{"compound": "LiScMg2Cr4Si4", "space_group": "P4mm", "method": "DFT-r2SCAN", "volume per atom [Å³/atom]": 17}